First-principles data

| Compound | Case | Method | Remark | Reaction energy (final less initial state) [eV] |
|---|---|---|---|---|
| near-interface Si dangling-bond defect backed by one Si and two O in SiO<sub>2</sub> on Si(110) | 1.4 Å into the amorphous SiO2 from interface 1, total charge 0, reaction: Si-Cl + H2O → Si-OH + HCl | RPBE | one path at one site in one model; not checked against measurements | -0.10 |
| a regular Al-O bond near the interface of Al2SiO5 on GaN(0001) | 1.4 Å into the amorphous Al2SiO5 from interface 1, the Ga face, (0001), of GaN against Al2SiO5, total charge 0, reaction: among the atoms of Al-O + HF, a step that breaks O-H, O-Al, O-Al, Al-F, Al-O and Al-F and forms O-H, Al-O, Al-F and Al-O | HSE | one path at one site in one model; an end point may not be fully relaxed; the path dips below its end; not checked against measurements | 0.42 |
| O vacancy near the interface of SiO<sub>2</sub> on polar Al<sub>0.25</sub>Ga<sub>0.75</sub>N surfaces | 5.9 Å into the amorphous SiO2 from interface 1, the metal face, (0001), of Al0.25Ga0.75N against SiO2, total charge 0, reaction: among the atoms of Si-Si + a free H atom, a step that forms Si-H | r²SCAN | one path at one site in one model; the start was held apart, and is no minimum; not checked against measurements | -3.13 |
| O vacancy in the vicinity of the a-Al<sub>2</sub>O<sub>3</sub>/a-ZrO<sub>2</sub> interface | 0.6 Å into the amorphous ZrO2 from interface 1, total charge +2, reaction: H in the O vacancy + H on a nearby anion → the vacancy + H2 | r²SCAN | one path at one site in one model; the start is hardly a minimum; the reactants have a lower arrangement; the products have a lower arrangement; not checked against measurements | -1.17 |